{"formula": "Hf3WO8", "sg": "No. 21", "xc": "PET-OMat-S (machine-learned potential)", "VRH shear modulus G [GPa]": 40.76, "Young's modulus E in the Hill approximation [GPa]": 113.9, "νH": 0.397, "longitudinal acoustic velocity (polycrystalline average) [km s⁻¹]": 5.350, "isotropic aggregate VS [km s⁻¹]": 2.212, "Debye temperature from elastic wave velocities [K]": 308.6}
{"formula": "GeSnO3", "sg": "No. 221", "case": "same cell size and shape as GeTiO3", "xc": "DFT-PBE", "VRH shear modulus G [GPa]": 102.4, "Young's modulus E in the Hill approximation [GPa]": 270.1, "C11 [GPa]": 460.6, "C12 [GPa]": 142.3, "C44 [GPa]": 75.68}
{"formula": "LiMgH2", "sg": "No. 123", "xc": "MACE-MPA-0 (machine-learned potential)", "VRH shear modulus G [GPa]": 23.78, "Young's modulus E in the Hill approximation [GPa]": 57.36, "C11 [GPa]": 63.30, "C12 [GPa]": 24.47, "C13 [GPa]": 15.61, "C33 [GPa]": 56.54}
{"formula": "Pd3Fe", "sg": "C2/m", "xc": "EAM (force field)", "VRH shear modulus G [GPa]": 55.66, "Young's modulus E in the Hill approximation [GPa]": 152.5, "νH": 0.370, "longitudinal acoustic velocity (polycrystalline average) [km s⁻¹]": 4.920, "isotropic aggregate VS [km s⁻¹]": 2.236, "Debye temperature from elastic wave velocities [K]": 311.5}
{"formula": "Fe3PtNi8", "sg": "No. 12", "xc": "EAM (force field)", "VRH shear modulus G [GPa]": 66.97, "Young's modulus E in the Hill approximation [GPa]": 177.8}
{"formula": "FeNi3B4", "sg": "Cm", "xc": "SevenNet-0 (machine-learned potential)", "VRH shear modulus G [GPa]": 64.46, "Young's modulus E in the Hill approximation [GPa]": 178.5, "νH": 0.384, "longitudinal acoustic velocity (polycrystalline average) [km s⁻¹]": 6.955, "isotropic aggregate VS [km s⁻¹]": 3.014, "Debye temperature from elastic wave velocities [K]": 505.8}
{"formula": "BaCaMg4Sb4", "sg": "P2/m", "xc": "PET-OMat-S (machine-learned potential)", "VRH shear modulus G [GPa]": 23.09, "Young's modulus E in the Hill approximation [GPa]": 57.30, "νH": 0.241, "longitudinal acoustic velocity (polycrystalline average) [km s⁻¹]": 4.079, "isotropic aggregate VS [km s⁻¹]": 2.382, "Debye temperature from elastic wave velocities [K]": 250.2}
{"formula": "KHgSb", "sg": "No. 194", "xc": "PET-MAD-S 1.6+D3(BJ) (machine-learned potential)", "VRH shear modulus G [GPa]": 17.86, "Young's modulus E in the Hill approximation [GPa]": 43.62, "C11 [GPa]": 80.87, "C12 [GPa]": 26.95, "C13 [GPa]": 10.82, "C33 [GPa]": 23.71}
{"formula": "ScAsO4", "sg": "No. 82", "xc": "DFT-PBEsol", "VRH shear modulus G [GPa]": 7.71, "Young's modulus E in the Hill approximation [GPa]": 18.48, "C11 [GPa]": 26.97, "C12 [GPa]": -6.11, "C13 [GPa]": 6.69}
{"formula": "6H-SiC", "sg": "P63mc", "xc": "GFN1-xTB (tight binding)", "VRH shear modulus G [GPa]": 135.7, "Young's modulus E in the Hill approximation [GPa]": 333.2, "C11 [GPa]": 399.1, "C12 [GPa]": 125.5, "C13 [GPa]": 84.57, "C33 [GPa]": 450.3, "observed": "shear modulus = 183 GPa (α (mainly 6H), ceramic, pressureless sintered with B, residual graphite, density 3.163 g/cm3, ultrasonic wave speeds), Young's modulus = 450 GPa (α (6H)), C11 = 500 GPa (6H, 300 K, ultrasonic resonance), C12 = 92 GPa (6H, 70 to 300 K), C13 = 52 GPa (6H), C33 = 564 GPa (6H, 300 K, ultrasonic resonance)"}
{"formula": "InGaSe2", "sg": "R3m", "xc": "PBE+D3(BJ)", "VRH shear modulus G [GPa]": 16.96, "Young's modulus E in the Hill approximation [GPa]": 42.58, "C11 [GPa]": 75.91, "C12 [GPa]": 21.76, "C13 [GPa]": 12.56}
{"formula": "TaRuRhCo", "sg": "Pmmm", "xc": "PET-OMat-S (machine-learned potential)", "VRH shear modulus G [GPa]": 125.6, "Young's modulus E in the Hill approximation [GPa]": 321.8, "νH": 0.281, "longitudinal acoustic velocity (polycrystalline average) [km s⁻¹]": 5.580, "isotropic aggregate VS [km s⁻¹]": 3.079, "Debye temperature from elastic wave velocities [K]": 424.7}
{"formula": "Pb2CuO2Br", "sg": "No. 166", "xc": "PBE+U", "VRH shear modulus G [GPa]": 10.23, "Young's modulus E in the Hill approximation [GPa]": 28.98, "C11 [GPa]": 70.32, "C12 [GPa]": 45.69, "C13 [GPa]": 50.15}
{"formula": "ordered Cd0.5Zn0.5Te", "sg": "No. 160", "xc": "Stillinger-Weber (force field)", "VRH shear modulus G [GPa]": 20.38, "Young's modulus E in the Hill approximation [GPa]": 53.63, "C11 [GPa]": 83.65, "C12 [GPa]": 36.69, "C13 [GPa]": 30.83, "C33 [GPa]": 73.91}
{"formula": "Sb", "sg": "No. 194", "xc": "DFT (LDA)", "VRH shear modulus G [GPa]": 20.51, "Young's modulus E in the Hill approximation [GPa]": 55.15, "relative energy vs. the R-3m polymorph [meV per atom]": 157.0, "νH": 0.344, "longitudinal acoustic velocity (polycrystalline average) [km s⁻¹]": 3.522, "isotropic aggregate VS [km s⁻¹]": 1.716, "observed": "Sb (R-3m): Young's modulus = 77.9 GPa (298 K), Poisson's ratio = 0.251, longitudinal speed of sound = 3.14 km/s (298 K); Sb (trigonal, R-3m): shear modulus = 20 GPa; Sb (α-As type, R-3m): transverse speed of sound = 1.8 km/s"}
{"formula": "ordered InP0.5As0.5", "sg": "No. 156", "xc": "DFT-PBE", "VRH shear modulus G [GPa]": 27.11, "Young's modulus E in the Hill approximation [GPa]": 69.47, "C11 [GPa]": 91.99, "C12 [GPa]": 38.21, "C13 [GPa]": 27.32, "C33 [GPa]": 107.4}